Calculated properties

When TlCdVCl6 (C2/c) is calculated with r2SCAN+U+rVV10, the electron effective mass m<sub>n</sub>* (density of states) is 6.2 m₀, the 300 K effective density of conduction-band states N<sub>C</sub> is 3.9e+20 per cm³, the energy of the next same-spin conduction band above the lowest conduction band is 0.00 eV, the hole effective mass m<sub>h</sub>* is 5.7 m₀, the hole DOS effective mass is 5.8 m₀ and the effective DOS N<sub>v</sub> (T = 300 K) is 3.5e+20 per cm³.
We ran DFT (r2SCAN) on TlTi<sub>2</sub>(PO<sub>4</sub>)<sub>3</sub> (R-3c, no. 167) and found that its energy separation ΔE to the next valence band is 0.04 eV.
We ran DFT (r2SCAN) on Ti<sub>4</sub>Co<sub>5</sub>Ni (P4/mmm, no. 123) and found that its electric field gradient V<sub>zz</sub> at Ni is -5.33 ×10²¹ V/m², its EFG asymmetry parameter η at the Ni site is 0.00, its magnitude of e²qQ/h at the Ni site is 20.9 MHz and its Ni NQR frequency ν<sub>NQR</sub> (highest line) is 10.4 MHz.
We ran DFT (r2SCAN) on Sc<sub>5</sub>Zn<sub>2</sub>Ga<sub>5</sub> (Immm, no. 71) and found that its absorptive part of the interband relative permittivity at 0.5 eV is 47, its absorptive part of the interband relative permittivity at 0.75 eV is 24, its absorptive part of the interband relative permittivity at 1 eV is 30, its absorptive part of the interband relative permittivity at 1.25 eV is 33, its absorptive part of the interband relative permittivity at 1.5 eV is 31 and its absorptive part of the interband relative permittivity at 2 eV is 23.